First-principles data

crystal & system & method & remark & result \\
\hline
WSSe/WSe$_2$ heterobilayer with AbA BaB stacking (WSSe on top, S-W-Se from bottom to top) & site order bottom to top, uppercase = anion, coherently strained layers & rev-vdW-DF2 & not checked against measurements; sensitive to the choice of valence shells & spacing of the atomic planes bounding the van der Waals gap 3.107 Å \\
R-stacked bilayer of trigonal prismatic WS$_2$ with the top-layer anions directly above the bottom-layer metal atoms & ε$_{xx}$ = ε$_{yy}$ = +1%, atomic planes listed from the bottom, A/B/C for anions and a/b/c for cations & r2SCAN+rVV10 & not checked against measurements & spacing of the atomic planes bounding the van der Waals gap 3.123 Å; electrostatic potential difference (vacuum above minus vacuum below) -56.2 mV; interlayer shear mode (SM) frequency for rigid layers 16.8 1/cm; layer-breathing mode (LBM) frequency for rigid layers 29.0 1/cm; splitting between the two highest valence bands at K 63 meV; V$_{top}$ − V$_{bottom}$ (mean electrostatic potential at each layer's atoms) -55.9 mV \\